When Zr3Nb3Ir2 [Pmm2] is calculated with optB88-vdW (remark: doubtful: it includes the strain energy of another functional's geometry), the formation energy per atom is -0.45 eV atom⁻¹.
We ran r²SCAN on Ag9Pt [P4/mmm] and found that its formation energy per atom is -0.01 eV atom⁻¹.
When Y3AsS2 [P-3m1] is calculated with HSE06 (remark: doubtful: it includes the strain energy of another functional's geometry), the formation energy per atom is -2.10 eV atom⁻¹.
We ran r2SCAN+SOC on Lu3ScIn4 [I4/mmm] and found that its formation energy per atom is -0.51 eV atom⁻¹.
When In2BAs2Sb [Imm2] is calculated with PET-OMat-S+D3(BJ) (machine-learned potential), the formation energy per atom is 0.07 eV atom⁻¹.
When VCr2 [I4/mmm] is calculated with revTPSS, the formation energy per atom is -0.07 eV atom⁻¹.
We ran SCAN+rVV10 on Mo2GaC [R3m] and found that its formation energy per atom is -0.12 eV atom⁻¹.
When MoAl5 [P6322] is calculated with HSE06 (remark: doubtful: it includes the strain energy of another functional's geometry), the formation energy per atom is -0.28 eV atom⁻¹.
When cubic CaZrF6 [Fm-3m] is calculated with r²SCAN, the formation energy per atom is -4.11 eV atom⁻¹.
When SrInO6I [P312] is calculated with r2SCAN+D3(BJ)-ATM, the formation energy per atom is -1.60 eV atom⁻¹.
We ran PET-OMat-S (machine-learned potential) on TiZr2MoN4 [P3m1] and found that its formation energy per atom is -1.15 eV atom⁻¹.
When Ta2AgAl [I4/mmm] is calculated with PBEsol, the formation energy per atom is 0.01 eV atom⁻¹.